Calculated properties

crystal & space group & system & theory & compression modulus [GPa] \\
\hline
tetragonal Rh-Co-Ni-Cu compound RhCo3Ni2Cu6 & I4/mmm & - & MACE-MPA-0 (machine-learned potential) & 161 \\
TaTiNbMo3 & P21/m & - & PET-MAD-S 1.6 (machine-learned potential) & 153 \\
Ti4Se3S & C2 & on the lattice of Zr4Se3S & PBEsol & 57 \\
rhombohedral NaSc2SbO6 & R3 & cell parameters taken from NaSc2BiO6 & PBEsol & 105 \\
Zn5HgSe3Te3 & P3m1 & - & Stillinger-Weber (force field) & 65 \\
tetragonal Mn-Nb-Rh compound MnNbRh2 & P4/mmm & - & PBEsol & 219 \\
tetragonal Mg-La-Cu-Al compound MgLa2Cu3Al4 & P-4m2 & - & HSE06 & 73 \\
trigonal Ba-Ni-Zn compound Ba6NiZn & P-31c & - & PBEsol & 12 \\